DFT-PBEsol gives cubic PtFe15 (Pm-3m) a net spin moment of 2.23 μB per atom.